DFT results

| formula | symmetry | case | theory | remark | result | experiment |
|---|---|---|---|---|---|---|
| RbTaSCl4 | C2 | +2% biaxial strain in the (010) plane, other dimensions held | r2SCAN50 | - | calculated direct band gap 6.409 eV | - |
| monoclinic Br2 Cl4 Cs2 Hf1 | C2/m | - | r²SCAN | doubtful | hole effective mass (harmonic mean over directions) 2.892 m₀ | - |
| TaVRu2 | P4/mmm | on the lattice of ZrVRu2 | r²SCAN | - | avg. NN distance r$_{NN}$ 2.717 Å; average distance from the Ta site to its 8 nearest neighbors 2.717 Å | - |
| wurtzite BP | P63mc | -1% biaxial strain in the (0001) plane | HSE06 | - | calculated electronic band gap 1.65 eV | unstrained BP (zinc blende, F-43m): band gap 2.0 eV |
| triclinic Al1 Cd1 Ga1 Se3 Te1 | P1 | - | evGW0@r2SCAN | - | calculated direct band gap 2.949 eV | - |
| rhombohedral Bi2 In1 S4 Tl1 | R$\bar{3}$m | 1 + 1 superlattice | r²SCAN | - | average volume per atom 26.8 Å³ per atom | - |
| orthorhombic Cl2 Li1 Tl1 | Cmcm | - | HSE06 | - | calculated direct band gap 4.672 eV | - |
| monoclinic Ac1 Lu3 O6 | Cm | - | PBEsol | doubtful | electron effective mass 0.52 m₀ | - |